Computed values

tetragonal Ti5VFe4 in P4/mmm, tetragonal by DFT-r2SCAN -> volume 13.3 Å³ per atom
rhombohedral Cs2RbMn3Cl9 in R-3m, rhombohedral by r2SCAN+U+rVV10 -> quadrupole coupling size (Rb) 1.87 MHz, highest NQR line (Rb) 0.934 MHz
tetragonal AgZn6Al in P4/mmm, tetragonal by DFT-r2SCAN -> resistivity times mean free path along worst axis 9.48 ×10⁻¹⁶ Ω m²
C8H8O6Zn in C2/c by r2SCAN+rVV10 -> electrons per atom (filled shells, Zn 3d) 10, band centre from the valence band top (filled shells, Zn 3d) -3.99 eV, electrons per atom (filled shells, H 1s) 0.5, band centre from the valence band top (filled shells, H 1s) -5.80 eV, electrons per atom (filled shells, C 2p) 2.6, band centre from the valence band top (filled shells, C 2p) -4.18 eV
tetragonal LiGdCr2O8 in I-4m2, tetragonal by DFT-r2SCAN -> magnetic moment 0.58 μB per atom
tetragonal BaSr2SiO in P4/mmm, tetragonal by r2SCAN+rVV10 -> nearest neighbours (Sr–O) 2.54 Å, nearest neighbours (Ba–O) 2.62 Å, nearest neighbours (Ba–Si) 3.59 Å
triclinic C21H13BF2N2S in P-1, triclinic by r2SCAN+rVV10 -> energy above hull 197 meV/atom, cohesive energy 5.51 eV/atom, density 1.55 g/cm³
TmBi2O4Cl in P4/mmm by r2SCAN shifted to the HSE06 gap -> refractive index at 589 nm (across c) 2.31, refractive index at 589 nm (along c) 2.25
monoclinic Li2CdMoF8 in C2/m, monoclinic by DFT-HSE06 -> sizes of the largest moments within atomic spheres (Mo) 1.08 μB
trigonal Li2PuF6 in P-31m, trigonal by DFT-r2SCAN -> volume 11.9 Å³ per atom
tetragonal Zr2FeIr2CuAl2 in P-4m2, tetragonal by DFT-r2SCAN -> mean Bader charge (Zr) 1.61 e, mean Bader charge (Fe) -0.41 e, mean Bader charge (Ir) -2.73 e, mean Bader charge (Cu) -0.53 e, mean Bader charge (Al) 1.59 e
hexagonal CaCo3B2 in P6/mmm, hexagonal by DFT-r2SCAN -> formation energy -0.21 eV per atom
Ti5Pd5Cu2 in C2/m by DFT-r2SCAN -> calculated band gap 0.00 eV
Ca3V2Cu2P4 in P-3m1 by DFT-r2SCAN -> magnetic moment 0.00 μB per atom
cubic TlNbF6 in Fm-3m, cubic by DFT-r2SCAN -> gap slope with pressure -509 meV/GPa, calculated gap slope with log volume 7.59 eV, calculated least direct gap slope with log volume 7.59 eV, hydrostatic bulk modulus 14.9 GPa
tetragonal La4YAg5 in P4/mmm, tetragonal by DFT-r2SCAN -> unscreened plasma energy of free electrons 4.52 eV, least unscreened plasma energy over polarisations 3.82 eV, lowest plasmon 10.92 eV, plasmonic quality −ε1/ε2 at 633 nm 0.36, sunlight absorbed by an opaque piece 41 %, daylight through a 10 nm film 37 %